First-principles data

At the r²SCAN on r²SCAN+rVV10 geometries level, an O atom (in O3; bonded to O, and to C of the surface) of reacted O3 (turned into CH3O3 (with CH3 from the slab, on Si)) on a-SiO2 carrying 2.1 trimethylsilyloxy groups and 2.1 OH per square nanometre (at a coverage of 0.69/nm²) (remark: one small patch, and a learned potential made the glass; the surface is metastable, as it has a lower form; other products may be lower) shows a ground-state q_Bader(O) of -0.56 e, an O Bader charge (core-hole state, incl. hole charge) of -0.30 e and an extra electrons in the adsorbate's Bader volumes with the core hole relative to the ground state (overestimate of charge transfer) of 0.35.
According to r2SCAN, a Ca–Li defect pair (Ca_Ga–Li_Ga) in β-gallium(III) oxide (C2/m, #12) (-1 charge state, on two gallium sites, the first with 4 oxygen neighbors at 1.84–1.87 Å, the second with 6 at 1.94–2.07 Å) has a Q_O (Bader, single atom at r = 1.4 Å from the defect centre) of -0.73 e, a Q_O (Bader, single atom at r = 1.8 Å from the defect centre) of -1.34 e, a Q_O (Bader, single atom at r = 2.4 Å from the defect centre) of -0.73 e, a Q_Ga (Bader, single atom at r = 2.6 Å from the defect centre) of 1.88 e, a mean Bader charge per atom for 2 O atoms lying 2.7 Å from the defect center of -1.33 e and a Q_O (Bader, single atom at r = 2.9 Å from the defect centre) of -1.33 e.
According to r2SCAN, Si on Y's site next to a vacancy of O in cubic Y2O3 (Ia-3) (charge -1, on the Y site with 6 O at 2.25 to 2.33 Å, atom: O with 1 Si at 1.73 Å and 3 Y at 2.38 to 2.42 Å, 1.7 Å from the defect) has an O Bader charge q (ground state) of -1.59 e and a defect-induced change in the Bader charge on oxygen of -0.12 e.
At the r²SCAN on r²SCAN+rVV10 geometries level, a surface O atom (bonded to 2 Zr; accepting an H bond from N; 0.4 Å below the adsorbate-free surface's top heavy atom) beside reacted Hf(NEt2)4 (turned into C16H41HfN4 (with H from the slab, on O)) on OH-terminated m-ZrO2(-111) (4.5 bridging OH nm⁻²) (at a coverage of 0.56/nm²) (remark: other products may be lower) shows a ground-state q_Bader(O) of -1.25 e and an O Bader charge (core-hole state, incl. hole charge) of -0.78 e.
At the r2SCAN level, a Ti–Y defect pair (Ti_Hf–Y_Hf) in zircon-type hafnium orthosilicate (in the q = -1 charge state) shows a mean Bader charge per atom for 4 O atoms lying 3.4 Å from the defect center of -1.48 e, a Q_O (Bader, single atom at r = 3.8 Å from the defect centre) of -1.45 e and a Q_O (Bader, single atom at r = 4.0 Å from the defect centre) of -1.50 e.
At the r²SCAN on r²SCAN+rVV10 geometries level, an O atom (bonded to C; O-C 1.14 Å; one of 2 alike) of intact adsorbed dicobalt hexacarbonyl tert-butylacetylene on bare Ir(111) (coverage 0.63 per nm²) (remark: partly dissociated, with a bond stretched by over 18%; at best metastable, as a reacted form is lower) shows a ground-state q_Bader(O) of -1.12 e and an initial-state O 1s CLS range over like atoms (max − min) of 0.07 eV.
At the r²SCAN on r²SCAN+rVV10 geometries level, a surface O atom (bonded to 3 Zn, and to Ge of the adsorbate; level with the adsorbate-free surface's top heavy atom) beside reacted GeH4 (split into GeH3 (on O) and H (on Zn)) on pristine wurtzite ZnO(10-10) (at a coverage of 0.75/nm²) (remark: other products may be lower) shows a ground-state q_Bader(O) of -1.28 e and an O Bader charge (core-hole state, incl. hole charge) of -0.81 e.
According to r²SCAN on r²SCAN+rVV10 geometries, a surface O atom (bonded to 2 Al; 4.8 Å below the adsorbate-free surface's top heavy atom) beside the adsorbed product of the step O-H* + InMe3 → O-InMe2* + CH4 on OH-terminated amorphous Al2O3 (7.2 OH nm⁻²) (at a coverage of 0.90/nm²) (remark: one small patch, and a learned potential made the glass; the surface is metastable, as it has a lower form; the product may have lower forms) has a ground-state q_Bader(O) of -1.64 e and an O Bader charge (core-hole state, incl. hole charge) of -0.91 e.
According to r²SCAN on r²SCAN+rVV10 geometries, a surface O atom (bonded to 3 Hf, and to In of the adsorbate; 3.2 Å below the adsorbate-free surface's top heavy atom) beside intact adsorbed InMe3 on a-HfO2 (6.7 F/nm²) (at a coverage of 0.84/nm²) (remark: one small patch, and a learned potential made the glass; the surface is metastable, as it has a lower form) has a ground-state q_Bader(O) of -1.35 e and an O Bader charge (core-hole state, incl. hole charge) of -0.83 e.
According to r2SCAN, La on Zr's site next to P on Si's site in ZrSiO4 (I41/amd) (charge 0, atom: O with 1 P at 1.53 Å, 1 Zr at 2.26 Å and 1 La at 2.51 Å, 1.5 Å from the defect) has an O Bader charge q (ground state) of -1.50 e and a defect-induced change in the Bader charge on oxygen of -0.02 e.
At the r2SCAN level, an Al–Ti defect pair (Al_Hf–Ti_Hf) in ordered Hf0.5Zr0.5O2 (Pc, #7) (polar orthorhombic phase, Hf and Zr in alternate (001) planes, charge -1, atom: O with 1 Al at 2.01 Å, 2 Zr at 2.14 to 2.30 Å and 1 Ti at 2.26 Å, 2.0 Å from the defect) shows an O Bader charge q (ground state) of -1.39 e and a defect-induced change in the Bader charge on oxygen of -0.05 e.
According to r²SCAN on r²SCAN+rVV10 geometries, a surface O atom (bonded to Si, and to Si of the adsorbate; level with the adsorbate-free surface's top heavy atom) beside the adsorbed product of the step O-H* + Si2Cl6 → O-Si(SiCl3)Cl2* + HCl (SiCl3 = trichlorosilyl) on Si0.5Ge0.5(100) with Si–OH and Ge–H on every dimer, alternating sides along the dimer row (at a coverage of 0.82/nm²) (remark: one random arrangement of the alloy; the product may have lower forms) has a ground-state q_Bader(O) of -1.64 e and an O Bader charge (core-hole state, incl. hole charge) of -0.96 e.